crystal & system & functional & remark & ¹⁷O C_Q [MHz] \\
\hline
a-InGaZnO4 at a low density of 5.24 g/cm³ & O atom (bonded to 3 In and 1 Zn at 2.04 to 2.30 Å), defect-free, quenched sample 2 & LAK on r2SCAN geometries & such values missed their lab check; a learned potential made the glass & 3.41 \\